* CGaY3 [Pm-3m]: PET-MAD-S 1.6 (machine-learned potential) mean atomic volume 22.8 Å³ per atom